First-principles data

RbKCa2F6 (space group Fm-3m), +1% uniaxial strain along [001] by WC → effective mass of electrons 0.53 m_0
BeCdHgTe3 (space group P3m1) by PBE+D3(BJ) → effective mass of electrons 0.06 m_0
Ba3SeSi (space group P3m1) by vdW-DF-cx (remark: doubtful) → effective mass of electrons 0.46 m_0
AlGa2N3 (space group Cc), -0.5% uniaxial strain along [100] by GGA-PBEsol → effective mass of electrons 0.22 m_0
Bi2Na2O3Se (space group Imm2) by GGA-PBE → effective mass of electrons 0.61 m_0
GeO4Sn (space group I4_1md) by GGA-PBE → effective mass of electrons 0.18 m_0
6H-CSi (space group P6_3mc) by GGA-PBE → effective mass of electrons 0.50 m_0 [measured: electron mass = 0.61 m_e (6H)]
Ba2O6TiZr (space group P4/mmm) by vdW-DF-C09 → effective mass of electrons 0.60 m_0
Ge5Si4Sn (space group I-4), -0.8% axial strain in the [001] direction by GGA-PBEsol → effective mass of electrons 0.26 m_0
Pb2ZrSnO6 (space group P4mm) by GGA-PBE → effective mass of electrons 0.44 m_0
ScGaAl4N6 (space group Cm) by LAK → effective mass of electrons 0.32 m_0
AlGa2InS6 (space group R3) by GGA-PBEsol → effective mass of electrons 0.11 m_0
AlGaInO6Y (space group R3), -0.5% (0001) biaxial strain by r²SCAN → effective mass of electrons 0.36 m_0
O9Pb3SnTi2 (space group Pmm2) by DFT-LDA → effective mass of electrons 0.65 m_0
MgPbSSe (space group R3m), -1.6% (11-20) biaxial strain by GGA-PBE → effective mass of electrons 0.28 m_0
Ba2InNbO6 (space group P4/mmm) by r²SCAN (remark: doubtful) → effective mass of electrons 0.46 m_0